HSE06 + Boltzmann transport with a constant relaxation time run on AlB2-type LuB₂, r2SCAN structure (remark: the same calculation in r2SCAN missed its lab check on Hall coefficients for a constant mean free path) finished: weak-field ordinary Hall coefficient at 295 K with the magnetic field along the a axis = 0.680 ×10⁻¹⁰ m³/C, 295 K low-field ordinary Hall coefficient (B along c, electrons negative, holes positive) = -0.623 ×10⁻¹⁰ m³/C, ordinary Hall coefficient R0 in the weak-field limit at 295 K, averaged over directions (negative for electron-like carriers) = 0.245 ×10⁻¹⁰ m³/C
PBEsol + Boltzmann transport with electron-phonon scattering run on B2 LuZn [Pm-3m] (remark: the same calculation in r2SCAN missed its lab check on Hall coefficients for a constant mean free path; may not be converged) finished: ordinary Hall coefficient R0 in the weak-field limit at 295 K (negative for electron-like carriers) = -0.164 ×10⁻¹⁰ m³/C, Hall mobility limited by electron-phonon scattering at T = 295 K = 0.60 cm²/(V s)
RPBE + Boltzmann transport with electron-phonon scattering run on AlB2-type VB2 [P6/mmm] (remark: the same calculation in r2SCAN missed its lab check on Hall coefficients for a constant mean free path) finished: weak-field ordinary Hall coefficient at 295 K with the magnetic field along the a axis = -0.201 ×10⁻¹⁰ m³/C, 295 K low-field ordinary Hall coefficient (B along c, electrons negative, holes positive) = -0.507 ×10⁻¹⁰ m³/C, ordinary Hall coefficient R0 in the weak-field limit at 295 K, averaged over directions (negative for electron-like carriers) = -0.303 ×10⁻¹⁰ m³/C, μ_Hall (295 K, e-ph scattering only, from direction-averaged quantities) = 3.5 cm²/(V s)
r²SCAN + spin-orbit coupling + Boltzmann transport with a constant mean free path run on Sn₄Pt [Ccce], r2SCAN structure, axes c < a < b (remark: the same calculation in r2SCAN missed its lab check; a component's sign depends on the scattering that is assumed) finished: weak-field ordinary Hall coefficient at 295 K with the magnetic field along the a axis = -5.27 ×10⁻¹⁰ m³/C, low-field Hall coefficient R0 for H ∥ b at T = 295 K = 9.23 ×10⁻¹⁰ m³/C, 295 K low-field ordinary Hall coefficient (B along c, electrons negative, holes positive) = 6.62 ×10⁻¹⁰ m³/C, ordinary Hall coefficient R0 in the weak-field limit at 295 K, averaged over directions (negative for electron-like carriers) = 3.53 ×10⁻¹⁰ m³/C